Relaxed structures from a DFT study of Sc on Al's site near the interface of amorphous Al2O3 on amorphous InGa3Zn2O8

They can include metastable forms and reference structures, such as a clean host or a free molecule. Learned potentials proposed many of the starting structures, and made any amorphous part.

A periodic cell (Al51Ga30In10O158ScZn20, charge -1, net moment 1 μB), relaxed in r2SCAN:
270
Lattice="11 0 0 0 11 0 0 0 25.3497" pbc="T T T"
Ga 8.359 3.913 0.223
O 7.868 9.385 0.2
O 0.278 9.905 0.264
In 2.497 3.904 0.448
Zn 7.586 0.346 0.719
Zn 3.598 0.672 0.683
O 5.59 7.193 0.695
Ga 9.581 9.091 0.917
Ga 5.529 5.237 0.961
Ga 3.427 7.348 1.004
O 3.672 5.474 1.148
O 8.947 5.473 1.131
O 5.774 3.198 1.199
O 1.505 7.731 1.187
In 10.984 6.188 1.257
O 8.975 2.823 1.593
O 2.983 2.281 1.669
Zn 10.918 2.852 1.707
O 3.29 10.076 1.698
O 0.348 0.97 1.763
Zn 1.429 9.722 1.896
O 8.98 10.56 2.11
O 6.267 0.354 2.161
O 0.805 4.446 2.3
O 9.856 7.799 2.31
Ga 6.029 2.097 2.611
Zn 8.289 6.402 2.746
O 5.998 5.515 2.79
O 3.922 7.809 2.78
O 7.244 8.005 3.052
Ga 10.268 0.369 3.178
Zn 8.714 3.659 3.28
Ga 5.617 7.291 3.342
Ga 3.842 9.839 3.428
Ga 2.82 2.006 3.455
In 7.282 10.017 3.459
O 0.373 9.824 3.591
O 0.937 6.705 3.828
O 4.641 2.536 3.855
O 7.278 2.459 3.919
Zn 4.768 4.575 3.904
Ga 10.701 8.063 3.947
O 2.857 0.325 4.097
Ga 1.267 4.796 4.065
O 9.999 1.898 4.249
O 8.725 5.249 4.276
Zn 2.773 7.131 4.328
O 5.414 9.744 4.366
O 1.751 2.942 4.572
O 3.099 5.215 4.662
O 8.699 10.697 4.876
O 2.953 8.904 5.034
Zn 1.604 10.34 5.122
Ga 8.303 1.533 5.197
O 5.177 7.214 5.166
Ga 5.48 2.444 5.56
O 5.901 4.256 5.603
O 10.028 7.993 5.622
O 0.512 4.702 5.805
Zn 10.698 2.905 5.867
Ga 4.633 8.85 5.967
O 6.645 1.119 6.069
In 7.816 5.002 6.184
Zn 4.812 5.843 6.407
O 8.738 2.881 6.482
In 2.426 3.87 6.547
Zn 10.749 6.328 6.581
O 4.034 2.436 6.721
In 9.132 9.583 6.669
O 0.54 10.296 6.673
O 4.554 10.447 6.974
O 7.094 9.151 7.166
O 0.94 2.458 7.432
O 1.344 7.054 7.446
Ga 6.335 10.81 7.389
O 9.188 5.752 7.476
O 6.33 5.993 7.644
Zn 1.509 0.596 7.729
O 3.649 5.097 7.745
O 4.231 8.046 7.776
Ga 0.854 8.744 7.752
O 8.819 0.258 8.055
Ga 4.442 1.925 8.434
In 8.041 2.245 8.473
O 10.12 8.875 8.477
O 6.133 1.188 8.677
Zn 2.903 6.721 8.678
Ga 3.873 9.79 8.655
In 6.203 7.821 8.754
O 3.152 0.731 8.863
O 2.037 9.528 8.87
Ga 5.467 4.831 8.954
Ga 0.382 2.737 9.225
O 7.142 4.011 9.161
Zn 8.783 5.146 9.24
O 9.659 3.239 9.512
O 5.521 9.72 9.587
O 0.248 0.868 9.698
O 4.524 3.29 9.657
O 1.672 3.961 9.748
Ga 9.588 10.925 9.751
Ga 9.52 7.913 9.919
O 4.885 6.308 9.961
O 7.794 7.324 9.984
Zn 1.911 0.028 10.325
O 10.085 6.234 10.355
Zn 6.322 0.249 10.54
O 8.223 1.01 10.555
O 2.151 6.953 10.589
Ga 3.099 3.341 10.805
O 9.796 9.485 10.991
In 0.799 5.403 11.096
O 3.032 9.804 11.27
O 2.485 1.723 11.465
In 9.157 2.607 11.64
Zn 7.859 6.316 11.727
Ga 4.442 6.371 11.753
O 0.096 3.455 11.896
Ga 2.206 8.314 11.865
O 5.334 1.014 12.041
O 3.538 4.674 12.033
O 8.273 4.482 12.197
O 6.09 6.892 12.421
Zn 3.683 0.166 12.48
Ga 1.108 1.54 12.742
Ga 9.855 9.124 12.835
O 10.311 1.124 12.852
O 3.507 7.498 12.957
O 8.52 7.835 12.978
O 0.662 8.43 13.001
O 0.697 5.78 13.166
Ga 6.186 1.849 13.392
O 1.981 0.028 13.463
Ga 6.755 8.227 13.547
O 8.023 2.106 13.612
O 5.957 3.663 13.664
Zn 4.058 4.098 13.769
Al 7.75 4.118 13.846
O 6.595 10.027 13.788
Sc 0.117 4.056 13.85
O 1.592 2.735 14.006
Al 0.747 7.131 14.239
O 9.7 10.03 14.439
Ga 9.433 0.949 14.567
O 9.346 4.09 14.744
O 7.437 5.667 14.783
Al 3.766 7.53 14.779
O 4.205 5.72 14.998
O 5.54 1.361 15.122
O 5.756 7.643 15.105
O 3.405 9.319 15.097
Al 2.031 10.479 15.11
O 2.117 6.853 15.264
O 10.36 7.269 15.3
Al 6.499 10.843 15.316
O 3.357 3.451 15.573
Al 5.858 5.825 15.65
Al 8.8 6.456 15.688
O 10.558 1.986 15.799
Al 1.595 2.541 15.804
O 8.084 0.387 15.93
O 0.935 4.317 15.888
Al 2.592 5.181 15.87
Al 9.971 8.984 15.927
O 2.331 0.943 16.049
O 0.706 9.659 16.024
O 8.3 8.183 16.097
Al 4.854 2.696 16.178
Al 9.745 3.535 16.439
O 5.853 4.144 16.484
O 5.783 9.817 16.531
Al 4.114 9.37 16.737
Al 6.628 8.222 16.755
O 8.998 5.205 16.984
O 4.122 7.665 17.049
O 8.102 2.874 17.05
O 6.689 6.387 17.219
Al 7.333 4.455 17.41
Al 8.028 1.197 17.508
O 2.673 5.338 17.622
O 4.405 1.94 17.67
O 2.964 10.201 17.662
O 1.641 2.58 17.768
Al 1.207 9.637 17.758
Al 2.772 1.027 17.916
O 10.273 9.13 18.107
O 10.405 3.48 18.188
Al 2.949 7.007 18.169
O 1.481 7.976 18.236
Al 1.276 4.365 18.304
O 6.613 0.607 18.36
O 9.465 0.829 18.475
Al 0.029 1.823 18.54
O 6.945 8.562 18.481
O 0.99 0.229 18.577
O 0.193 5.754 18.555
Al 9.542 5.091 18.956
Al 7.328 6.86 18.96
Al 10.837 7.457 18.956
O 7.581 4.809 19.125
O 9.077 6.893 19.121
Al 5.219 1.561 19.228
Al 9.552 10.262 19.346
Al 6.464 10.064 19.42
O 3.475 0.951 19.68
O 4.803 9.365 19.657
O 3.533 6.826 19.803
O 6.048 2.92 20.135
O 1.949 4.274 20.059
O 6.034 6.463 20.114
O 8.062 10.119 20.239
O 0.564 1.913 20.25
Al 1.086 0.165 20.476
Al 6.222 4.715 20.539
O 5.79 0.473 20.644
O 2.192 9.751 20.591
O 9.881 4.708 20.671
O 0.288 7.498 20.674
Al 4.986 7.851 20.655
Al 3.867 10.484 20.688
Al 3.018 5.506 20.825
O 10.541 10.335 20.771
Al 1.39 3.054 21.243
O 4.444 4.604 21.38
Al 6.653 1.829 21.493
Al 0.134 5.836 21.545
Al 1.821 8.162 21.539
O 6.348 8.625 21.59
O 1.891 6.259 21.948
O 3.679 8.23 21.899
Al 7.707 9.599 21.901
O 8.336 2.359 21.965
O 7.269 4.891 22.036
Al 8.956 4.228 22.141
O 1.101 0.419 22.272
O 2.766 2.465 22.251
O 0.497 3.995 22.401
O 3.997 10.947 22.491
Al 10.72 10.193 22.595
Al 4.205 3.412 22.672
O 9.192 9.069 22.719
O 5.701 2.483 22.846
O 9.851 6.045 22.759
O 7.192 0.124 22.854
O 0.907 8.841 23.034
Al 2.567 0.843 23.053
Al 6.649 5.778 23.448
O 5.075 6.397 23.39
Al 8.532 1.389 23.466
Al 4.286 7.916 23.496
Al 5.46 10.817 23.53
Al 9.319 7.484 23.551
O 10.028 0.494 23.87
O 9.318 3.765 23.932
O 7.647 7.127 24.038
Al 0.084 3.972 24.079
O 5.458 9.153 24.14
O 4.089 3.505 24.428
O 2.953 8.02 24.636
O 2.151 0.566 24.703
Al 5.748 2.612 24.772
O 6.686 4.592 24.824
Al 1.126 8.395 24.782
O 5.159 0.883 24.894
O 7.575 1.933 24.864
O 0.961 5.179 24.993
O 10.342 7.708 24.982
O 0.551 2.601 25.089
Al 6.65 8.211 25.073
Al 0.443 0.759 25.241

A periodic cell (Al51Ga30In10O158ScZn20), relaxed in r2SCAN:
270
Lattice="11 0 0 0 11 0 0 0 25.3497" pbc="T T T"
Ga 8.357 3.897 0.227
O 7.861 9.375 0.22
O 0.273 9.9 0.275
In 2.503 3.9 0.437
Zn 7.562 0.33 0.71
Zn 3.596 0.675 0.678
O 5.606 7.193 0.738
Ga 9.578 9.086 0.922
Ga 5.533 5.235 0.961
Ga 3.417 7.337 1.011
O 5.777 3.191 1.206
O 3.674 5.467 1.16
O 8.939 5.457 1.154
In 10.972 6.182 1.248
O 1.498 7.723 1.198
O 8.974 2.815 1.609
O 2.98 2.285 1.674
Zn 10.919 2.858 1.698
O 3.285 10.093 1.716
O 0.351 0.976 1.761
Zn 1.431 9.712 1.894
O 8.975 10.551 2.127
O 6.266 0.349 2.173
O 0.781 4.455 2.322
O 9.854 7.791 2.32
Ga 6.03 2.092 2.614
O 5.997 5.504 2.8
Zn 8.289 6.401 2.759
O 3.912 7.813 2.784
O 7.248 7.993 3.102
Ga 10.275 0.37 3.161
Zn 8.688 3.674 3.271
Ga 5.609 7.284 3.324
Ga 3.838 9.85 3.44
Ga 2.815 2.006 3.456
In 7.278 10.01 3.462
O 0.37 9.825 3.592
O 4.64 2.534 3.86
O 7.272 2.452 3.934
Zn 4.76 4.57 3.899
O 0.94 6.709 3.87
Ga 10.703 8.065 3.951
O 2.854 0.334 4.118
Ga 1.262 4.802 4.076
O 10.006 1.862 4.272
O 8.721 5.24 4.295
Zn 2.783 7.132 4.338
O 5.409 9.76 4.381
O 1.749 2.94 4.58
O 3.099 5.206 4.674
O 8.665 10.684 4.906
O 2.943 8.912 5.042
Zn 1.592 10.345 5.12
Ga 8.307 1.525 5.201
O 5.149 7.219 5.157
Ga 5.489 2.446 5.556
O 5.903 4.257 5.61
O 10.028 7.997 5.627
O 0.517 4.691 5.823
Zn 10.709 2.893 5.863
Ga 4.62 8.854 5.968
O 6.653 1.137 6.101
In 7.81 4.992 6.196
Zn 4.805 5.847 6.397
O 8.752 2.87 6.487
In 2.433 3.858 6.542
Zn 10.746 6.325 6.575
O 4.048 2.44 6.726
In 9.127 9.578 6.676
O 0.524 10.299 6.667
O 4.548 10.447 6.982
O 7.096 9.157 7.187
O 0.951 2.445 7.439
O 1.344 7.056 7.434
Ga 6.324 10.807 7.392
O 9.185 5.751 7.472
O 6.317 6.006 7.638
Zn 1.505 0.575 7.749
O 3.644 5.096 7.737
Ga 0.85 8.742 7.737
O 4.221 8.051 7.787
O 8.839 0.254 8.063
Ga 4.452 1.926 8.437
In 8.045 2.23 8.467
O 10.12 8.86 8.466
O 6.138 1.182 8.687
Zn 2.895 6.717 8.674
Ga 3.868 9.794 8.666
In 6.192 7.822 8.761
O 2.021 9.563 8.841
O 3.16 0.74 8.871
Ga 5.46 4.834 8.938
O 7.139 4.006 9.098
Ga 0.384 2.738 9.228
Zn 8.782 5.139 9.236
O 9.657 3.231 9.504
O 5.52 9.721 9.591
O 0.252 0.87 9.7
O 4.526 3.297 9.652
O 1.671 3.965 9.742
Ga 9.595 10.931 9.76
Ga 9.516 7.91 9.911
O 4.882 6.301 9.96
O 7.792 7.322 9.973
Zn 1.92 0.045 10.335
O 10.08 6.23 10.34
Zn 6.321 0.248 10.546
O 8.227 1.011 10.55
O 2.121 6.96 10.563
Ga 3.1 3.345 10.802
O 9.798 9.485 10.976
In 0.791 5.403 11.097
O 3.034 9.796 11.247
O 2.485 1.728 11.456
In 9.165 2.603 11.647
Zn 7.869 6.321 11.728
Ga 4.46 6.361 11.758
O 0.094 3.461 11.887
Ga 2.208 8.306 11.853
O 5.33 1.011 12.035
O 3.539 4.674 12.028
O 8.264 4.479 12.171
O 6.101 6.897 12.411
Zn 3.694 0.144 12.482
Ga 1.118 1.536 12.746
O 10.322 1.116 12.835
Ga 9.862 9.13 12.83
O 3.51 7.494 12.938
O 8.525 7.846 12.955
O 0.664 8.43 12.983
O 0.685 5.786 13.156
Ga 6.187 1.848 13.386
O 1.992 0.02 13.451
Ga 6.764 8.232 13.547
O 8.026 2.097 13.583
O 5.958 3.664 13.641
Zn 4.058 4.094 13.769
Al 7.749 4.125 13.83
O 6.597 10.033 13.775
Sc 0.123 4.058 13.855
O 1.606 2.738 13.995
Al 0.744 7.135 14.233
O 9.706 10.033 14.43
Ga 9.436 0.949 14.559
O 9.341 4.074 14.724
O 7.443 5.676 14.763
Al 3.769 7.531 14.769
O 4.21 5.722 14.984
O 5.543 1.364 15.111
O 5.758 7.646 15.093
O 3.411 9.32 15.082
Al 2.037 10.48 15.106
O 2.12 6.855 15.247
O 10.357 7.275 15.292
Al 6.503 10.845 15.308
O 3.363 3.453 15.567
Al 5.864 5.827 15.638
Al 8.796 6.465 15.69
O 10.563 1.989 15.778
Al 1.604 2.544 15.799
O 8.088 0.391 15.919
O 0.941 4.321 15.866
Al 2.595 5.186 15.864
Al 9.974 8.99 15.93
O 2.338 0.946 16.039
O 0.711 9.66 16.015
O 8.297 8.194 16.084
Al 4.858 2.697 16.176
Al 9.74 3.53 16.43
O 5.861 4.146 16.465
O 5.785 9.819 16.521
Al 4.116 9.37 16.727
Al 6.628 8.224 16.75
O 8.101 2.87 17.043
O 9 5.201 16.968
O 4.124 7.664 17.038
O 6.697 6.389 17.204
Al 7.336 4.453 17.403
Al 8.031 1.194 17.503
O 2.674 5.34 17.615
O 4.41 1.943 17.666
O 2.967 10.201 17.651
O 1.643 2.582 17.76
Al 1.21 9.638 17.751
Al 2.776 1.028 17.912
O 10.272 9.131 18.092
O 10.405 3.476 18.178
Al 2.953 7.008 18.166
O 1.483 7.976 18.23
Al 1.285 4.363 18.309
O 6.615 0.607 18.356
O 9.467 0.825 18.47
Al 0.031 1.821 18.539
O 6.946 8.562 18.475
O 0.996 0.228 18.573
O 0.198 5.748 18.555
Al 10.841 7.454 18.949
Al 9.546 5.088 18.952
Al 7.332 6.86 18.954
O 7.582 4.811 19.117
O 9.081 6.892 19.107
Al 5.222 1.564 19.226
Al 9.551 10.256 19.341
Al 6.467 10.067 19.411
O 3.481 0.951 19.675
O 4.811 9.365 19.664
O 3.536 6.825 19.801
O 6.047 2.925 20.136
O 1.957 4.269 20.059
O 6.04 6.465 20.112
O 0.568 1.91 20.248
O 8.061 10.107 20.238
Al 1.087 0.161 20.473
Al 6.225 4.719 20.539
O 5.796 0.477 20.644
O 2.199 9.751 20.595
O 9.879 4.709 20.669
O 0.288 7.5 20.67
Al 4.989 7.85 20.657
Al 3.873 10.489 20.686
Al 3.02 5.507 20.826
O 10.542 10.329 20.766
Al 1.392 3.051 21.242
O 4.448 4.613 21.392
Al 6.654 1.835 21.492
Al 0.132 5.838 21.539
Al 1.822 8.159 21.537
O 6.343 8.614 21.615
O 1.887 6.255 21.946
O 3.679 8.213 21.905
Al 7.705 9.591 21.902
O 8.336 2.357 21.973
O 7.27 4.89 22.039
Al 8.959 4.227 22.144
O 1.098 0.415 22.272
O 2.768 2.462 22.253
O 0.493 3.988 22.4
O 4 10.942 22.494
Al 10.72 10.187 22.59
Al 4.207 3.409 22.672
O 9.192 9.066 22.723
O 9.855 6.043 22.761
O 7.194 0.113 22.865
O 5.703 2.48 22.852
Al 2.566 0.837 23.05
O 0.906 8.836 23.038
O 5.077 6.394 23.442
Al 8.53 1.376 23.467
Al 6.651 5.773 23.454
Al 4.283 7.913 23.504
Al 5.461 10.808 23.533
Al 9.319 7.48 23.551
O 10.03 0.489 23.876
O 9.319 3.772 23.942
O 7.651 7.119 24.049
Al 0.084 3.972 24.077
O 5.452 9.148 24.158
O 4.092 3.497 24.433
O 2.95 8.017 24.65
O 2.15 0.563 24.703
Al 5.752 2.608 24.772
O 6.688 4.584 24.833
Al 1.123 8.391 24.784
O 5.17 0.876 24.904
O 7.581 1.93 24.871
O 0.964 5.175 25.001
O 10.337 7.703 24.989
O 0.554 2.603 25.092
Al 6.646 8.2 25.078
Al 0.44 0.757 25.235

A periodic cell (Al51Ga30In10O158ScZn20), relaxed in HSE06:
270
Lattice="11 0 0 0 11 0 0 0 25.3497" pbc="T T T"
Ga 8.366 3.936 0.216
O 7.862 9.367 0.212
O 0.27 9.902 0.267
In 2.523 3.902 0.405
Zn 7.532 0.31 0.692
Zn 3.583 0.686 0.668
O 5.603 7.196 0.691
Ga 5.536 5.247 0.943
Ga 9.578 9.086 0.916
Ga 3.431 7.338 0.982
O 3.679 5.47 1.115
O 8.944 5.492 1.134
O 5.782 3.192 1.193
In 10.973 6.191 1.231
O 1.505 7.719 1.171
O 8.983 2.86 1.592
O 0.335 0.991 1.731
O 2.964 2.307 1.668
Zn 10.931 2.879 1.657
O 3.276 10.121 1.733
Zn 1.43 9.703 1.878
O 8.973 10.544 2.13
O 6.277 0.359 2.185
O 0.742 4.484 2.334
O 9.868 7.801 2.314
Ga 6.042 2.103 2.607
O 3.924 7.82 2.748
O 5.981 5.525 2.777
Zn 8.294 6.417 2.754
Ga 10.277 0.388 3.13
O 7.241 8.007 3.084
Zn 8.688 3.672 3.272
Ga 5.607 7.3 3.32
Ga 3.842 9.881 3.445
Ga 2.824 2.026 3.453
In 7.282 10.012 3.46
O 0.367 9.844 3.58
O 4.65 2.549 3.849
O 7.278 2.453 3.929
Zn 4.767 4.585 3.897
O 0.939 6.735 3.882
Ga 10.703 8.087 3.948
O 2.864 0.362 4.126
Ga 1.259 4.824 4.072
O 9.999 1.844 4.276
O 8.69 5.246 4.289
Zn 2.792 7.144 4.292
O 5.414 9.747 4.368
O 1.759 2.963 4.571
O 3.096 5.22 4.654
O 8.621 10.68 4.932
O 2.951 8.924 5.008
O 5.136 7.218 5.144
Zn 1.592 10.345 5.105
Ga 8.297 1.522 5.201
Ga 5.475 2.46 5.553
O 5.901 4.266 5.607
O 10.019 8.029 5.619
O 0.515 4.702 5.811
Zn 10.693 2.911 5.869
Ga 4.61 8.85 5.953
O 6.635 1.155 6.1
In 7.8 4.986 6.186
Zn 4.8 5.858 6.41
O 8.741 2.863 6.486
In 2.425 3.868 6.524
Zn 10.739 6.344 6.566
O 4.044 2.458 6.727
In 9.11 9.582 6.688
O 0.561 10.309 6.679
O 4.544 10.439 6.967
O 7.094 9.175 7.214
O 0.948 2.479 7.448
O 9.173 5.739 7.445
Ga 6.309 10.819 7.377
O 1.314 7.079 7.455
O 6.304 6.008 7.649
O 3.612 5.101 7.724
Zn 1.488 0.608 7.758
O 4.22 8.049 7.77
Ga 0.845 8.768 7.763
O 8.849 0.266 8.073
Ga 4.444 1.933 8.434
In 8.044 2.228 8.473
O 10.107 8.87 8.467
Ga 3.865 9.791 8.644
O 6.129 1.181 8.682
Zn 2.868 6.716 8.673
In 6.176 7.827 8.765
O 3.159 0.739 8.853
O 2.036 9.544 8.874
Ga 5.459 4.839 8.951
O 7.131 3.998 9.08
Ga 0.38 2.749 9.239
Zn 8.784 5.135 9.213
O 9.651 3.229 9.506
O 4.501 3.305 9.643
O 5.495 9.718 9.591
O 0.261 0.876 9.689
O 1.651 3.967 9.789
Ga 9.599 10.95 9.771
Ga 9.492 7.924 9.909
O 4.88 6.3 9.97
O 7.775 7.329 9.97
Zn 1.946 0.053 10.338
O 10.062 6.246 10.334
Zn 6.309 0.254 10.545
O 8.232 1.026 10.557
O 2.113 6.94 10.59
Ga 3.091 3.349 10.82
O 9.781 9.491 10.979
In 0.751 5.414 11.113
O 3.011 9.791 11.291
O 2.474 1.729 11.475
In 9.162 2.611 11.663
Zn 7.85 6.326 11.738
Ga 4.454 6.358 11.768
O 0.053 3.5 11.909
Ga 2.204 8.289 11.872
O 3.576 4.659 12.041
O 5.343 0.998 12.064
O 8.235 4.471 12.182
O 6.087 6.907 12.425
Zn 3.711 0.112 12.513
O 10.338 1.129 12.849
Ga 1.138 1.509 12.789
Ga 9.857 9.118 12.832
O 3.504 7.48 12.96
O 8.509 7.854 12.958
O 0.652 8.416 12.989
O 0.688 5.78 13.171
Ga 6.203 1.83 13.415
O 2.013 0.015 13.498
O 8.039 2.083 13.591
Ga 6.755 8.23 13.565
O 5.974 3.641 13.682
Zn 4.086 4.1 13.788
Al 7.752 4.123 13.846
O 6.584 10.026 13.808
Sc 0.124 4.055 13.871
O 1.598 2.741 14.011
Al 0.744 7.127 14.243
O 9.705 10.032 14.427
Ga 9.438 0.95 14.565
O 9.343 4.075 14.736
O 7.444 5.67 14.783
Al 3.766 7.52 14.796
O 4.213 5.717 15.008
O 5.549 1.355 15.135
O 5.764 7.638 15.115
O 3.417 9.308 15.104
Al 2.049 10.471 15.148
O 2.117 6.841 15.259
O 10.349 7.269 15.29
Al 6.503 10.834 15.339
O 3.369 3.448 15.578
Al 5.867 5.824 15.66
Al 8.792 6.459 15.71
O 10.557 1.989 15.784
Al 1.606 2.547 15.813
O 8.09 0.387 15.931
O 0.947 4.316 15.882
Al 2.598 5.176 15.879
Al 9.975 8.984 15.914
O 0.704 9.652 16.027
O 2.332 0.949 16.058
O 8.306 8.191 16.101
Al 4.862 2.694 16.193
Al 9.737 3.522 16.44
O 5.861 4.144 16.489
O 5.786 9.803 16.546
Al 6.638 8.217 16.768
Al 4.119 9.351 16.75
O 9.003 5.193 16.982
O 4.114 7.646 17.041
O 8.103 2.865 17.056
O 6.709 6.384 17.216
Al 7.341 4.448 17.413
Al 8.033 1.189 17.515
O 2.669 5.331 17.626
O 2.951 10.193 17.64
O 4.411 1.932 17.677
O 1.643 2.578 17.771
Al 1.198 9.628 17.764
Al 2.775 1.02 17.919
O 10.283 9.126 18.116
O 10.41 3.475 18.185
Al 2.943 6.998 18.171
O 1.481 7.969 18.241
Al 1.277 4.359 18.31
O 6.621 0.596 18.368
O 9.477 0.827 18.468
Al 0.037 1.821 18.541
O 6.944 8.545 18.495
O 0.996 0.225 18.579
O 0.197 5.745 18.565
Al 9.548 5.086 18.958
Al 7.335 6.846 18.967
Al 10.839 7.45 18.96
O 7.582 4.806 19.125
O 9.082 6.882 19.114
Al 5.227 1.544 19.231
Al 9.566 10.265 19.342
Al 6.468 10.048 19.439
O 4.795 9.364 19.639
O 3.483 0.935 19.676
O 3.544 6.816 19.797
O 6.05 2.912 20.141
O 1.958 4.272 20.061
O 6.042 6.454 20.123
O 0.576 1.91 20.249
O 8.078 10.123 20.231
Al 1.09 0.161 20.474
Al 6.225 4.706 20.541
O 5.799 0.465 20.649
Al 4.989 7.849 20.636
O 2.19 9.746 20.595
O 9.88 4.705 20.674
O 0.288 7.491 20.676
Al 3.864 10.469 20.683
Al 3.026 5.503 20.825
O 10.546 10.334 20.77
Al 1.399 3.051 21.238
O 4.449 4.598 21.389
Al 6.664 1.823 21.488
Al 0.141 5.829 21.536
Al 1.82 8.155 21.533
O 6.35 8.653 21.548
O 1.896 6.259 21.94
O 3.684 8.227 21.886
Al 7.717 9.605 21.888
O 8.339 2.359 21.971
O 7.271 4.883 22.039
Al 8.958 4.226 22.141
O 2.768 2.458 22.25
O 1.099 0.414 22.269
O 0.507 3.996 22.392
O 3.997 10.944 22.485
Al 10.723 10.189 22.585
Al 4.217 3.388 22.659
O 9.194 9.069 22.713
O 5.707 2.457 22.848
O 9.867 6.039 22.761
O 7.203 0.12 22.851
Al 2.565 0.833 23.04
O 0.905 8.836 23.032
Al 6.652 5.779 23.441
O 5.089 6.417 23.402
Al 8.533 1.384 23.464
Al 9.331 7.483 23.536
Al 4.289 7.929 23.484
Al 5.466 10.825 23.509
O 10.03 0.491 23.866
O 9.323 3.771 23.935
O 7.657 7.127 24.017
Al 0.087 3.974 24.064
O 5.47 9.159 24.119
O 4.105 3.488 24.416
O 2.961 8.036 24.635
O 2.147 0.561 24.691
Al 5.762 2.596 24.767
O 6.693 4.601 24.828
Al 1.125 8.398 24.774
O 5.173 0.867 24.9
O 7.581 1.921 24.865
O 0.967 5.156 25.007
O 10.341 7.71 24.978
Al 6.651 8.202 25.044
O 0.562 2.601 25.065
Al 0.437 0.759 25.215
